First-principles data

* vacancy of Pt beside an adatom of H in free-standing monolayer 1T-PtSe2: HSE06 hybrid DFT (remark: the same atoms are lower as another defect; such sites, shapes and spins missed their lab check) H height above the top atomic layer in charge state +1 1.27 angstrom, Bader partial charge on the H atom, cell charge +1 -0.06 e, net spin polarization N_↑ − N_↓ in the 0 charge state 1 Bohr magnetons, minimum H–Se distance for defect charge 0 1.49 angstrom, H height above the top atomic layer in charge state 0 1.13 angstrom, Bader partial charge on the H atom, cell charge 0 -0.09 e